Formula, Space group, Theory, Result
VBiSbO6, "C2/c, no. 15", r²SCAN+U, elastic stiffness C11 277 GPa; elastic stiffness C12 142 GPa; elastic stiffness C13 101 GPa; elastic stiffness C22 263 GPa; elastic stiffness C23 94.6 GPa; elastic stiffness C33 170 GPa
Ru2ThGe2, "I4/mmm, no. 139", r2SCAN meta-GGA, elastic stiffness C11 256 GPa; elastic stiffness C12 143 GPa; elastic stiffness C13 105 GPa; elastic stiffness C33 252 GPa; elastic stiffness C44 76.7 GPa; elastic stiffness C66 110 GPa
Cs2SiSe2S, C2/m, r²SCAN+rVV10, elastic stiffness C44 5.2 GPa; elastic stiffness C55 10.2 GPa; elastic stiffness C66 2.4 GPa; elastic stiffness C15 6.0 GPa; elastic stiffness C25 -0.7 GPa; elastic stiffness C35 -2.2 GPa
GaZn4Ag2, "C2/m, no. 12", r2SCAN meta-GGA, elastic stiffness C44 46.3 GPa; elastic stiffness C55 28.9 GPa; elastic stiffness C66 33.0 GPa; elastic stiffness C15 -0.4 GPa; elastic stiffness C25 9.7 GPa; elastic stiffness C35 -12.9 GPa
In2Ta3S6, R32, r2SCAN meta-GGA, elastic stiffness C11 153 GPa; elastic stiffness C12 38.0 GPa; elastic stiffness C13 6.4 GPa; elastic stiffness C33 21.4 GPa; elastic stiffness C44 11.8 GPa; elastic stiffness C14 0.5 GPa
Rh5Y, "P6/mmm, no. 191", r2SCAN meta-GGA, elastic stiffness C11 295 GPa; elastic stiffness C12 145 GPa; elastic stiffness C13 131 GPa; elastic stiffness C33 391 GPa; elastic stiffness C44 73.2 GPa
IrMnCrSi, "F-43m, no. 216", r2SCAN meta-GGA, elastic stiffness C11 288 GPa; elastic stiffness C12 157 GPa; elastic stiffness C44 127 GPa
BiSbTe, "Pnma, no. 62", r²SCAN+rVV10, elastic stiffness C11 42.4 GPa; elastic stiffness C12 25.2 GPa; elastic stiffness C13 14.3 GPa; elastic stiffness C22 76.8 GPa; elastic stiffness C23 19.6 GPa; elastic stiffness C33 36.9 GPa
YAs3O9, "Cc, no. 9", r2SCAN meta-GGA, elastic stiffness C44 24.6 GPa; elastic stiffness C55 18.3 GPa; elastic stiffness C66 28.5 GPa; elastic stiffness C15 -10.8 GPa; elastic stiffness C25 -1.3 GPa; elastic stiffness C35 -2.9 GPa
CsAlO2 (caesium aluminate), "Fd-3m, no. 227", r2SCAN meta-GGA, elastic stiffness C11 137 GPa; elastic stiffness C12 84.6 GPa; elastic stiffness C44 84.1 GPa
Rh2SrSi2, "I4/mmm, no. 139", r2SCAN meta-GGA, elastic stiffness C11 231 GPa; elastic stiffness C12 96.2 GPa; elastic stiffness C13 52.8 GPa; elastic stiffness C33 85.7 GPa; elastic stiffness C44 79.3 GPa; elastic stiffness C66 116 GPa
Y3Pt2Ge3, Cmcm, r2SCAN meta-GGA, elastic stiffness C11 211 GPa; elastic stiffness C12 72.4 GPa; elastic stiffness C13 73.8 GPa; elastic stiffness C22 191 GPa; elastic stiffness C23 61.4 GPa; elastic stiffness C33 177 GPa
Au8PtPd2, "C2/m, no. 12", r2SCAN meta-GGA, elastic stiffness C46 2.6 GPa
ReZrSi, "P-62m, no. 189", r2SCAN meta-GGA, elastic stiffness C11 407 GPa; elastic stiffness C12 138 GPa; elastic stiffness C13 143 GPa; elastic stiffness C33 334 GPa; elastic stiffness C44 165 GPa
SnY5S5, "C2/m, no. 12", r²SCAN+rVV10, elastic stiffness C46 -1.5 GPa
ZnMn7N2, "P4/mmm, no. 123", r2SCAN meta-GGA, elastic stiffness C11 275 GPa; elastic stiffness C12 52.4 GPa; elastic stiffness C13 65.4 GPa; elastic stiffness C33 301 GPa; elastic stiffness C44 84.7 GPa; elastic stiffness C66 84.0 GPa